Computed values

When triclinic C22H26Br2N2O2 (No. 2) is calculated with r²SCAN+rVV10, the ⟨q_Bader⟩(C) is 0.15 e, the ⟨q_Bader⟩(H) is 0.07 e, the ⟨q_Bader⟩(O) is -1.22 e, the ⟨q_Bader⟩(N) is -1.28 e and the ⟨q_Bader⟩(Br) is -0.11 e.
When tetragonal La2IrIn (No. 123) is calculated with r2SCAN, the hyperbolic bandwidth is 0.00 eV and the mean imaginary part of the interband dielectric function from 800 to 2500 nm is 39.
When hexagonal TbCd2 (No. 191) is calculated with r2SCAN, the interband contribution to ε_2 at 0.5 eV is 21, the interband contribution to ε_2 at 0.75 eV is 18, the interband contribution to ε_2 at 1 eV is 23, the interband contribution to ε_2 at 1.25 eV is 20, the interband contribution to ε_2 at 1.5 eV is 22 and the interband contribution to ε_2 at 2 eV is 11.
We ran r²SCAN+SOC on orthorhombic SrYAuTe3 (No. 63) and found that its band gap E_g including spin-orbit coupling (r2SCAN) is 0.76 eV.
We ran r2SCAN on Ca3Au9Sb2 (Immm) and found that its hyperbolic bandwidth is 0.00 eV and its mean imaginary part of the interband dielectric function from 800 to 2500 nm is 49.
We ran r2SCAN on cubic Sr2Pt2O7 (No. 227) and found that its bare Drude plasma energy is 1.18 eV, its opaque-surface solar absorptance α_sol is 72 %, its VLT (10 nm film) is 76 % and its mean imaginary part of the interband dielectric function from 800 to 2500 nm is 8.5.
When monoclinic C8H10FN3O5 (No. 4) is calculated with r²SCAN+SOC, the valence-band spin splitting is 0.00 meV and the conduction-electron spin splitting is 0.00 meV.
When rhombohedral RbSr3Cu4Cl12 (No. 155) is calculated with r²SCAN+U+rVV10, the ⟨V_Bader⟩(Rb) is 29.5 Å³, the ⟨V_Bader⟩(Sr) is 19.0 Å³, the ⟨V_Bader⟩(Cu) is 18.7 Å³ and the ⟨V_Bader⟩(Cl) is 36.1 Å³.
We ran HSE06 on monoclinic MnCl4 (No. 13) and found that its max. abs. magnetic moment per Mn atom (within atomic spheres) is 3.07 Bohr magnetons.
When monoclinic C2H4Li2N2O6S (No. 14) is calculated with r²SCAN+rVV10, the elastic constant C11 is 86.0 GPa, the elastic constant C12 is 35.9 GPa, the elastic constant C13 is 28.6 GPa, the elastic constant C22 is 52.7 GPa, the elastic constant C23 is 29.1 GPa and the elastic constant C33 is 51.9 GPa.
We ran r2SCAN on orthorhombic TaRh2Pt3 (No. 70) and found that its ⟨q_Bader⟩(Ta) is 1.76 e, its ⟨q_Bader⟩(Rh) is -0.07 e and its ⟨q_Bader⟩(Pt) is -0.54 e.
When monoclinic RbK2NaI4 (No. 10) is calculated with r²SCAN shifted to the HSE06 gap+SOC, the direct optical absorption onset E_onset at 1 μm⁻¹ is 4.48 eV, the theoretical excess of the optical onset over the energy gap is 0.04 eV, the direct optical absorption onset E_onset at 10 μm⁻¹ is 5.61 eV, the α_direct at λ = 589 nm is 0.00 per μm and the ideal solar cell efficiency for a 0.5 μm thick absorber with direct absorption only is 0.0 %.